Calculated properties

PBEsol+D3(BJ) run on barium bismuth sulfide (Ba4Bi2S) [C2/m], point defect Vac(S)^{0}, calculated in a cell of 28 atoms (remark: doubtful: the moment doesn't fit the electron count, so bands are partly filled on this k-mesh) finished: calculated HOMO-LUMO energy gap ΔEHL = 0.000 eV
r2SCAN run on intermetallic TiCu2 [Cmcm] finished: average DOS within approximately ±0.4 eV of the Fermi level = 0.534 states/eV per atom
r2SCAN run on SrB2NbO6 [R-3], point defect Vac(O)^{0}, 30 atoms per supercell, pure elements as reference finished: ΔEf = 5.46 eV
HSE06 run on RbCsBr2F12 [R-3m] finished: enthalpy of formation = -1.46 eV per atom
r2SCAN run on tin oxide (Sn2O3), point defect P(Sn) (6-fold site) in a sheet, 1 in every 12 substituted (remark: doubtful) finished: work function Φ = 3.35 eV
DD-RSH-CAM run on Ca2Ta2O7 [Fd-3m], Sb substituting for Ca, 1 in 8 (remark: doubtful: the k-mesh, or the interpolation on it, may be too coarse) finished: calculated max. energy gap near EF = 2.611 eV, calculated HOMO-LUMO energy gap ΔEHL = 0.709 eV
r2SCAN run on intermetallic IrPt2Ni3Al6 [P4mm], point defect Vac(Ni)^{0} (next to 8 Al), calculated in a cell of 48 atoms finished: average DOS within approximately ±0.4 eV of the Fermi level = 0.353 states/eV per atom
r2SCAN run on Ni2Si, (100) film, about 8 Å thick, with Pt for the outermost Ni finished: average DOS within approximately ±0.2 eV of the Fermi level = 0.350 states/eV per atom